Calculated properties

| Formula | System | Functional | Remark | Result |
|---|---|---|---|---|
| aqueous oxidation of the Si-Si bond of Si(SiH3)(CH3)(OH)-SiH3 (a cluster model of silicon with carbon) by peracetic acid | stepwise oxidation mechanism, 3 additional explicit waters, etchant concentration 1 mol/L | r²SCAN-D4/SMD//B3LYP-D4 | this method missed its lab check; the change with temperature is unreliable | log10 of the pseudo-first-order Eyring rate constant per bond in s⁻¹ at 80 °C and 1 mol/L etchant -2.5 |
| formation of Ti(N(CH3)2)2Cl* and AlH(CH3)2Cl* from Ti(N(CH3)2)2Cl2* and AlH(CH3)2* on the Al termination of γ-TiAl(110) | - | r²SCAN+rVV10//rev-vdW-DF2 | this method puts whole depositions too far uphill; a bond is so stretched that an adsorbate may be little more than its pieces; the slab's lower magnetic state isn't used | energy change of the surface reaction, each species adsorbed on its own 0.06 eV |